DFT results

(11-20) TaNbCN surface [R3m], 7.8 Å thick film
functional: DFT (PBEsol)
surface energy: 3.05 J m⁻²

(100) PdNi surface [C2/m], 17.1 Å thick film
functional: DFT (PBEsol)
surface energy: 1.85 J m⁻²

(010) NbW surface [Cmme], 6.9 Å thick film
functional: SevenNet-l3i5 (machine-learned potential)
surface energy: 2.77 J m⁻²

(110) CaMgGe surface [F-43m], 9.6 Å thick film
functional: PET-OMat-S (machine-learned potential)
surface energy: 0.66 J m⁻²

Hf2N2S [P63/mmc], (11-20) surface, 7.2 Å film
functional: PET-OMAD-S (machine-learned potential)
surface energy: 1.66 J m⁻²

(001) CaAgZn surface [C2/m], 5.3 Å thick film
functional: PET-OMat-S (machine-learned potential)
surface energy: 0.54 J m⁻²

(100) GaAl2Sb3 surface [Imm2], 6.5 Å thick film
functional: PET-OMAD-S (machine-learned potential)
surface energy: 0.59 J m⁻²

(100) Ga3As2P surface [I-4m2], 4.0 Å thick film
functional: DFT (PBEsol)
remark: doubtful: it includes the strain energy of another functional's geometry
surface energy: 0.59 J m⁻²

(11-20) LuScPt2Bi2 surface [R3m], 9.3 Å thick film
functional: PET-OMAD-S (machine-learned potential)
surface energy: 1.08 J m⁻²

HfSiC2 [P3m1], (11-20) surface, 10.1 Å film
functional: DFT (PBEsol)
surface energy: 1.46 J m⁻²

(100) InGa2Sb3 surface [Imm2], 4.4 Å thick film
functional: PET-MAD-S 1.6+D3(BJ) (machine-learned potential)
surface energy: 0.55 J m⁻²

(110) NaCl-type NaI surface, 4.5 Å thick film
functional: PBE+D3(BJ)
remark: doubtful: it includes the strain energy of another functional's geometry
surface energy: 0.29 J m⁻²

GeTe [Pnma], (001) surface, 8.5 Å film
functional: DFT (LDA)
remark: doubtful: it includes the strain energy of another functional's geometry
surface energy: 0.44 J m⁻²

(001) MnP-type CrP surface, 5.9 Å thick film
functional: SevenNet-l3i5 (machine-learned potential)
surface energy: 1.88 J m⁻²

CoRh [P4/mmm], (110) surface, 5.6 Å film
functional: DFT (PBE)
surface energy: 2.37 J m⁻²

MoPtNi [Imm2], (100) surface, 4.0 Å film
functional: DFT (LDA)
remark: doubtful: it includes the strain energy of another functional's geometry
surface energy: 3.13 J m⁻²

Ga3AlN4 [Cm], (010) surface, 6.4 Å film
functional: SevenNet-l3i5+D3(BJ) (machine-learned potential)
surface energy: 2.14 J m⁻²

(100) epsilon-Ag3Sn surface [Pmmn], 9.6 Å thick film
functional: WC
remark: doubtful: it includes the strain energy of another functional's geometry
surface energy: 0.74 J m⁻²

(001) MnP-type MoAs surface, 9.7 Å thick film
functional: DFT (PBE)
surface energy: 1.93 J m⁻²

bcc Fe [Im-3m], (001) surface, 4.2 Å film
functional: DFT (PBE)
surface energy: 2.52 J m⁻²
observed: Fe (Im-3m): mean surface energy 2.1 J/m² (generally measured just below the melting point)

(001) rutile HfO2 surface, 4.8 Å thick film
functional: DFT (PBE)
remark: doubtful: it includes the strain energy of another functional's geometry
surface energy: 2.26 J m⁻²

CdO [Fm-3m], (110) surface, 5.1 Å film
functional: MACE-MPA-0 (machine-learned potential)
surface energy: 1.16 J m⁻²
observed: CdO (Fm-3m): mean surface energy 0.5 J/m² (rough surface enthalpy from heat of dissolution of powder, heat of solution calorimetry)

(100) AlPb surface [C2/m], 15.8 Å thick film
functional: BLYP
remark: doubtful: it includes the strain energy of another functional's geometry
surface energy: 0.07 J m⁻²

FeCl2 [P42/mnm], (100) surface, 14.9 Å film
functional: PW91
remark: not the ground state; doubtful: it includes the strain energy of another functional's geometry
surface energy: 0.01 J m⁻²

(010) Sn2Sb2Se5 surface [Cm], 11.8 Å thick film
functional: PET-MAD-S 1.6 (machine-learned potential)
surface energy: 0.06 J m⁻²

(110) ZnSe surface, 8.0 Å thick film
functional: PET-OMat-S+D3(BJ) (machine-learned potential)
surface energy: 0.54 J m⁻²
observed: surface energy 0.6 J/m² ((110) face, fracture energy, fracture experiments)

(110) FeCoO2 surface [P4/mmm], 8.5 Å thick film
functional: MACE-MPA-0 (machine-learned potential)
remark: not the ground state
surface energy: 0.82 J m⁻²

(010) CuSc surface [Cmcm], 19.8 Å thick film
functional: DFT (PBEsol)
surface energy: 1.30 J m⁻²

TaTiC2 [P4/mmm], (110) surface, 8.8 Å film
functional: PET-MAD-S 1.6 (machine-learned potential)
surface energy: 1.78 J m⁻²

stishovite (SiO2), (110) face, 8.9 Å thick film
functional: DFT (PBE)
remark: doubtful: it includes the strain energy of another functional's geometry
surface energy: 1.38 J m⁻²
observed: SiO2 (phase not stated): mean surface energy 0.287 J/m² (surface free energy in vacuo)

(110) Ru2Co3Si5 surface [P4/mmm], 6.1 Å thick film
functional: SevenNet-0 (machine-learned potential)
surface energy: 0.78 J m⁻²

(10-11) AuCu4 surface [R-3m], 6.9 Å thick film
functional: DFT (LDA)
surface energy: 1.59 J m⁻²
observed: Cu0.8Au0.2 (alloy): mean surface energy 1.16 J/m² (1123 K)